DFT results

O-vacancy defect in a-In-Ga-Zn-O of metal composition In:Ga:Zn = 5:1:3 (atomic), O-In3Zn1 sites, averaged
functional: DFT-r2SCAN
remark: a learned potential made the glass; not checked against measurements
ΔE relative to the O-site average, q = +2: -0.07 eV

gallium phosphide, Hf-on-Ga substitution, +1 charge state, 1 × 10²⁰ defects per cm³, at 300 K within the relaxation time approximation, excluding scattering by free carriers
functional: r2SCAN + T-matrix and Boltzmann transport
remark: this method missed its lab check on dopants that give free carriers; the defect's scattering is probably a little low
phonon frequency f_50 at 50% of the accumulated κ_ph: 1.3 THz
mean free path below which phonons carry 50% of the heat: 400 nm